m-hafnium(IV) oxide, complex of hydrogen at an interstitial site and titanium replacing hafnium (Hᵢ–Ti_Hf), net spin 0 μB at charge +1 and 1 μB at charge 0, in a metastable form at charge +1
functional: DD-r²SCAN
remark: the host also self-traps holes; such values missed their lab check
photon energy of vertical emission on hole capture at charge 0, if radiative: 2.54 eV
vertical hole photoionization energy of the defect in charge state +1: 4.70 eV